First-principles data

According to r²SCAN0, Ba₇Sr₈LaO₁₆ (barium strontium lanthanum oxide) (#166) has a computed bandgap energy of 0.0 eV.